CuTlLi<sub>2</sub>Cl<sub>4</sub> [I-42m, No. 121] by r²SCAN -> E<sub>f</sub> -1.42 eV/atom
K2NaCrF6 [Fm-3m] by r²SCAN -> magnetic polarization (J = μ_0M) from r2SCAN 0.25 T
CaB<sub>4</sub> [P4/mbm, No. 127] by GGA-PBE -> E<sub>f</sub> -0.40 eV/atom
GaYBa<sub>2</sub>Te<sub>5</sub> [P-1, No. 2] by r²SCAN -> magnetic moment per atom 0.00 μB per atom
KN<sub>3</sub> [R-3m, No. 166] by GGA-PBEsol -> E<sub>f</sub> -0.21 eV/atom; vs experiment: KN3 (I4/mcm): formation enthalpy -0.33 kcal/mol
SnTl<sub>2</sub>Te<sub>2</sub> [P1, No. 1] by HSE -> calculated energy band gap 0.74 eV
CuRb<sub>3</sub>C<sub>4</sub> [R-3m, No. 166] by HSE -> volume 27.4 Å^3/atom
SeOCl<sub>2</sub> [P-1, No. 2] by r2SCAN+D4 -> mass density 2.76 g/cm³, formation energy ΔE<sub>cp</sub> relative to the most competing phases 6 meV per atom
CuBaSb [P6<sub>3</sub>/mmc, No. 194] by HSEsol -> calculated E<sub>g</sub> (direct) 0.67 eV, mass density 6.30 g/cm³, formation energy ΔE<sub>cp</sub> relative to the most competing phases -65 meV per atom
CrMnGaC [R3m] by GGA-PBE -> mass density 7.00 g/cm³, formation energy ΔE<sub>cp</sub> relative to the most competing phases 12 meV per atom, cohesive energy 4.75 eV/atom, density of states at the Fermi level 0.47 per eV per atom
TiNa<sub>2</sub>F<sub>6</sub> [Fddd, No. 70] by HSE -> calculated energy band gap 6.92 eV
α-Si3N4 [P31c] by r²SCAN -> E<sub>f</sub> -1.28 eV/atom; vs experiment: formation enthalpy -828.9 kJ/mol (α)
TcCsH<sub>8</sub> [C2/m, No. 12] by r²SCAN -> mass density 2.79 g/cm³, cohesive energy 2.69 eV/atom
Zn<sub>2</sub>Ir<sub>11</sub>W<sub>7</sub> [Pmm2, No. 25] by GGA-PBE -> formation energy ΔE<sub>cp</sub> relative to the most competing phases 40 meV per atom
SbSBrCl<sub>6</sub> [Fmm2, No. 42] by r2SCAN+D4 -> mass density 2.76 g/cm³
ThI3Cl [P41] by HSE -> calculated energy band gap 2.87 eV
Al<sub>2</sub>Pt [Pnma, No. 62] by r²SCAN -> magnetic moment per atom 0.00 μB per atom
MnCuBaO<sub>3</sub> [C2/c, No. 15] by r²SCAN -> magnetic moment per atom 0.00 μB per atom
MnSb<sub>2</sub>O<sub>6</sub> [P-31m, No. 162] by r2SCAN+U -> mass density 5.96 g/cm³
MnCuF<sub>4</sub> [P1, No. 1], element: Cu by r2SCAN+U+V (U and V by linear response) -> maximum local magnetic moment (r2SCAN+U+V) 4.23 Bohr magnetons
zinc blende MgSe [F-43m, No. 216] by GGA-PBEsol -> volume 26.2 Å^3/atom
CdRbBr<sub>3</sub> [P6<sub>3</sub>/mmc, No. 194] by r2SCAN+rVV10 -> mass density 4.47 g/cm³, formation energy ΔE<sub>cp</sub> relative to the most competing phases 32 meV per atom, cohesive energy 2.75 eV/atom; vs experiment: CdRbBr3 (NH4CdCl3 type, Pnma): density 4.68 g/cm³
CuAsCl [P-3m1, No. 164] by r2SCAN+rVV10 -> shear modulus G 17.2 GPa, elastic modulus 44.9 GPa
bcc Sb by GGA-PBE -> mass density 7.42 g/cm³, formation energy ΔE<sub>cp</sub> relative to the most competing phases 239 meV per atom, cohesive energy 2.46 eV/atom, density of states at the Fermi level 0.64 per eV per atom; vs experiment: Sb (R-3m): density 6.69 g/cm³ (300 K), cohesive energy 265 kJ/mol (0 K)